First-principles data

At the DFT (r2SCAN) level, Fe2Ni9Au (space group P4/mmm) shows a first-neighbor distance r(Fe–Ni) of 2.45 Å, a first-neighbor distance r(Ni–Ni) of 2.46 Å and a first-neighbor distance r(Ni–Au) of 2.52 Å.
According to DFT (r2SCAN), Mo<sub>2</sub>GaB (space group P6<sub>3</sub>/mmc) has a first-neighbor distance r(Mo–B) of 2.17 Å and a first-neighbor distance r(Mo–Ga) of 2.69 Å.
At the DFT (r2SCAN) level, VCrCoGa (space group F-43m) shows a first-neighbor distance r(Cr–Ga) of 2.52 Å, a first-neighbor distance r(V–Co) of 2.52 Å and a first-neighbor distance r(V–Cr) of 2.52 Å.
At the DFT (r2SCAN) level, Ba<sub>2</sub>NpO<sub>4</sub> (space group I4/mmm) shows a first-neighbor distance r(Np–O) of 2.22 Å and a first-neighbor distance r(Ba–O) of 2.51 Å.
At the r2SCAN+rVV10 level, C<sub>15</sub>H<sub>11</sub>N<sub>3</sub>O<sub>6</sub> (space group P-1) shows a first-neighbor distance r(C–C) of 1.38 Å.
According to r2SCAN+rVV10, C<sub>12</sub>H<sub>32</sub>CuF<sub>2</sub>N<sub>4</sub>O<sub>4</sub> (space group P-1) has a first-neighbor distance r(H–O) of 0.98 Å, a first-neighbor distance r(N–H) of 1.03 Å, a first-neighbor distance r(H–C) of 1.09 Å, a first-neighbor distance r(H–F) of 1.51 Å and a first-neighbor distance r(N–Cu) of 2.01 Å.
According to DFT (r2SCAN), CaNiSn3 (space group Cmmm) has a first-neighbor distance r(Ni–Sn) of 2.47 Å and a first-neighbor distance r(Ca–Sn) of 3.34 Å.
At the DFT (r2SCAN) level, BaPtIn<sub>2</sub>Ge (space group I4mm) shows a first-neighbor distance r(Pt–Ge) of 2.47 Å, a first-neighbor distance r(Pt–In) of 2.73 Å and a first-neighbor distance r(Ba–Ge) of 3.45 Å.
According to DFT (r2SCAN), Hf2Ir (space group Fd-3m) has a first-neighbor distance r(Hf–Ir) of 2.70 Å.
According to r2SCAN+U, Mn<sub>3</sub>V<sub>2</sub>O<sub>8</sub> (space group I-4) has a first-neighbor distance r(V–O) of 1.70 Å and a first-neighbor distance r(Mn–O) of 2.07 Å.
At the DFT (r2SCAN) level, Mg3ZrCo8 (space group P3m1) shows a first-neighbor distance r(Co–Co) of 2.37 Å, a first-neighbor distance r(Mg–Co) of 2.77 Å and a first-neighbor distance r(Zr–Co) of 2.83 Å.
At the DFT (r2SCAN) level, La<sub>2</sub>Rh<sub>4</sub>IrSb<sub>3</sub> (space group P-4m2) shows a first-neighbor distance r(Rh–Ir) of 2.57 Å, a first-neighbor distance r(Rh–Sb) of 2.57 Å and a first-neighbor distance r(La–Sb) of 3.41 Å.
According to DFT (r2SCAN), RbH<sub>2</sub>PO<sub>3</sub>S (space group Cm) has a first-neighbor distance r(H–O) of 1.01 Å, a first-neighbor distance r(P–O) of 1.53 Å, a first-neighbor distance r(P–S) of 1.97 Å and a first-neighbor distance r(Rb–O) of 3.01 Å.
According to DFT (r2SCAN), SrCu<sub>2</sub>Ga<sub>5</sub> (space group Immm) has a first-neighbor distance r(Cu–Ga) of 2.38 Å and a first-neighbor distance r(Sr–Cu) of 3.27 Å.
According to r2SCAN+rVV10, Cs<sub>4</sub>AuH<sub>3</sub> (space group Pmmm) has a first-neighbor distance r(Cs–H) of 3.06 Å and a first-neighbor distance r(Cs–Au) of 3.34 Å.
According to DFT (r2SCAN), Hf<sub>2</sub>Co<sub>2</sub>Si (space group Cmmm) has a first-neighbor distance r(Co–Si) of 2.26 Å and a first-neighbor distance r(Hf–Co) of 2.60 Å.
At the r2SCAN+U level, Ba<sub>3</sub>CeU<sub>2</sub>O<sub>9</sub> (space group P3m1) shows a first-neighbor distance r(U–O) of 2.13 Å, a first-neighbor distance r(Ce–O) of 2.29 Å and a first-neighbor distance r(Ba–O) of 2.80 Å.
At the DFT (r2SCAN) level, Ag<sub>2</sub>VO<sub>3</sub>F (space group P2<sub>1</sub>/c) shows a first-neighbor distance r(V–O) of 1.67 Å, a first-neighbor distance r(V–F) of 2.02 Å and a first-neighbor distance r(Ag–O) of 2.19 Å.
According to DFT (r2SCAN), Cr<sub>2</sub>IrAl<sub>2</sub>B<sub>2</sub> (space group Cmmm) has a first-neighbor distance r(B–B) of 1.76 Å, a first-neighbor distance r(Cr–B) of 2.17 Å, a first-neighbor distance r(Al–B) of 2.24 Å and a first-neighbor distance r(Ir–Al) of 2.57 Å.
According to DFT (r2SCAN), BiSc<sub>2</sub>O<sub>2</sub> (space group I4/mmm) has a first-neighbor distance r(Sc–O) of 2.08 Å and a first-neighbor distance r(Bi–Sc) of 3.41 Å.
According to r2SCAN+rVV10, SnAt2 (space group P63mc) has a first-neighbor distance r(Sn–At) of 3.26 Å.
According to DFT (r2SCAN), V<sub>6</sub>Mo (space group C2/m) has a first-neighbor distance r(V–V) of 2.56 Å and a first-neighbor distance r(V–Mo) of 2.58 Å.
According to r2SCAN+rVV10, AuSn<sub>3</sub>Te<sub>4</sub> (space group R3m) has a first-neighbor distance r(Au–Te) of 2.68 Å and a first-neighbor distance r(Sn–Te) of 2.98 Å.
According to DFT (r2SCAN), Na<sub>3</sub>Ca<sub>4</sub>(PO<sub>4</sub>)<sub>3</sub>(TeO<sub>3</sub>) (space group P6<sub>3</sub>) has a first-neighbor distance r(P–O) of 1.53 Å, a first-neighbor distance r(Te–O) of 1.88 Å, a first-neighbor distance r(Ca–O) of 2.33 Å and a first-neighbor distance r(Na–O) of 2.33 Å.
At the DFT (r2SCAN) level, Y<sub>4</sub>Pd<sub>3</sub>Zn (space group Pmm2) shows a first-neighbor distance r(Pd–Zn) of 2.78 Å and a first-neighbor distance r(Y–Pd) of 2.88 Å.
At the r2SCAN+rVV10 level, C<sub>16</sub>H<sub>24</sub>CaN<sub>6</sub>O<sub>10</sub>S<sub>4</sub> (space group P-1) shows a first-neighbor distance r(O–H) of 0.97 Å, a first-neighbor distance r(N–H) of 1.01 Å, a first-neighbor distance r(C–H) of 1.08 Å, a first-neighbor distance r(C–N) of 1.29 Å, a first-neighbor distance r(C–C) of 1.39 Å and a first-neighbor distance r(O–S) of 1.46 Å.
According to DFT (r2SCAN), TiTa4W3 (space group Pmmm) has a first-neighbor distance r(Ta–W) of 2.76 Å and a first-neighbor distance r(Ti–Ta) of 2.80 Å.
At the DFT (r2SCAN) level, ZnO (space group P6<sub>3</sub>mc) shows a first-neighbor distance r(Zn–O) of 1.97 Å.
According to DFT (r2SCAN), Li<sub>2</sub>TlNpO<sub>6</sub> (space group R3) has a first-neighbor distance r(Li–O) of 1.98 Å, a first-neighbor distance r(Np–O) of 2.01 Å and a first-neighbor distance r(Tl–O) of 2.22 Å.
According to DFT (r2SCAN), Yb4Ni2C5 (space group Pmm2) has a first-neighbor distance r(C–C) of 1.36 Å, a first-neighbor distance r(Ni–C) of 1.92 Å and a first-neighbor distance r(Yb–C) of 2.36 Å.
According to DFT (r2SCAN), Zr<sub>2</sub>TiNbO (space group P4/mmm) has a first-neighbor distance r(Ti–O) of 1.99 Å, a first-neighbor distance r(Zr–O) of 2.30 Å and a first-neighbor distance r(Zr–Nb) of 3.04 Å.
At the DFT (r2SCAN) level, Ti<sub>2</sub>AsN (space group R3m) shows a first-neighbor distance r(Ti–N) of 2.10 Å and a first-neighbor distance r(Ti–As) of 2.59 Å.